Calculated properties

compound; space group; case; method; remark; result
SnZrMg4O8; P2/m, no. 10; (001) biaxial strain, ε = +4.5%; WC; -; theoretical band-gap energy 2.98 eV
GaYN2; I41/amd, no. 141; constrained to the YAlN2 lattice; GGA-PBEsol; -; average electron effective mass 0.41 m_e
ZrHfN; Cmmm, no. 65; (100) biaxial strain, ε = -1.6%; GGA-PBEsol; -; "longest N bond length in the first coordination shell 2.225 Å; perpendicular strain ε⊥ along the (100) normal 0.923 %"
MnCdSeTe; Cm, no. 8; +1.5% strain applied along the [100] axis; GGA-PBEsol; -; "unit-cell edge length a 7.509 Å; lattice parameter b 4.321 Å; unit-cell parameter c 7.532 Å; density ρ 5.402 g cm⁻³; average nearest-neighbor distance 2.559 Å; shortest center-to-vertex distance in the Cd coordination polyhedron 2.650 Å"
SnZrBa2O6; P4/mmm, no. 123; -; GGA-PBE; doubtful; orientationally averaged effective hole mass (harmonic average) 1.204 m_e
aluminum niobate; P-4m2, no. 115; 5 GPa; GW (G₀W₀@PBEsol); -; theoretical band-gap energy 3.65 eV
NiLiO6Cl; P312, no. 149; -; GGA-PBE; -; V/N 10.0 Å^3/atom
molybdenum ditelluride; -; two-dimensional structure, +0.5% in-plane biaxial strain; HSE; -; theoretical minimum direct energy gap 1.504 eV
Hf2LaKO6; Amm2, no. 38; -; r²SCAN; -; theoretical band-gap energy 3.89 eV
VYN2Br2; R3m, no. 160; 1.5 GPa; PBE+D3(BJ); -; V/N 17.4 Å^3/atom
CuPtSb; F-43m; -; SevenNet-l3i5 (machine-learned potential); -; K0 126 GPa
Sc3C2I; P-3m1, no. 164; -; PET-OMAD-S (machine-learned potential); -; "elastic constant C44 62.40 GPa; ν (Hill average) 0.197; longitudinal wave speed cL in a polycrystal 6.355 km/s; S-wave velocity of the polycrystalline material 3.905 km/s; Debye characteristic temperature from elastic data 504.9 K"